## Cu(111) clean surface, reaction F* + BF2* → BF3 (ligand's removal by a reducing agent's fragment; following BF3 → BF2* + F*; the grafted B is bonded to two Cu of the surface), surface supercell of 0.88 nm²
transition-state theory on rev-vdW-DF2//r²SCAN+rVV10 results
remark: not checked against measurements
lg(k/s⁻¹) at 100 °C: 9.6
lg(k/s⁻¹) at 200 °C: 10.2
lg(k/s⁻¹) at 300 °C: 10.6
lg(k/s⁻¹) at 400 °C: 10.9

## transition state in the aqueous cleavage of the Si-Si bond of SiH2-Si on an edge of a ten-atom cage cut from silicon and capped with H, as on a (100) face (a cluster model of silicon) by HF with H3O⁺, 3 further explicit waters, etchant at 1 mol/L, its parts already together, direct path with no adduct; at this point: Si-F forms, Si-Si breaks and 4 H transfers
ωB97M-V/SMD//B3LYP-D4 results
Wiberg bond order (WBO) of the silicon–silicon bond to the leaving group: 0.12
IAO partial charge of the central Si: 0.86 e
leaving Si atom charge (IAO): -0.29 e
WBI of the forming Si–F bond: 0.54

## reaction SiH3CH3* → CH3* + SiH3* on Si-terminated MnP-type RhSi(011) (axes b < a < c) precovered with 4.4 CH2CHCH2 per nm², A = 1.58 nm²
harmonic transition-state theory on RPBE//rev-vdW-DF2 results
remark: the barrier may be too high, as the path starts above the reactants' lowest state; the layer rearranges into a higher form than its reference, and a lower one may exist
log10 of the reactive sticking coefficient at 300 °C, neglecting site blocking by the layer: -57.1

## zinc-blende GaAs in F-43m, Si on As's site next to a vacancy of Ga, net spin 0 μB at charge 0 and 1 μB at charge -1
DD-r²SCAN results
remark: it has rearranged away from the named sites; the same atoms are lower as another defect; one charge is never the lowest (negative U); one vibration describes it poorly; such values missed their lab check
effective phonon energy ħΩ in charge state 0, along the 0/-1 configuration coordinate: 21 meV
Huang–Rhys factor in charge state -1, starting from the geometry of charge state 0: 36
effective phonon energy ħΩ in charge state -1, along the 0/-1 configuration coordinate: 20 meV
FWHM at 0 K of the luminescence from electron capture by a centre of charge 0: 0.10 eV